Computed values

Mg3Cr4P6O24 (space group P-1) was studied in r2SCAN+U shifted to the HSE06 gap, where its refractive index at long wavelengths equals 1.75, its electronic permittivity equals 3.06, its refractive index at 589 nm equals 1.77, its birefringence at long wavelengths equals 0.037, its birefringence at 589 nm equals 0.039 and its Abbe number equals 45.